DFT results

Crystal & Space group & Functional & Volume [Å³/atom] \\
\hline
Mg2Bi & P-6m2 & DFT-LDA & 25 \\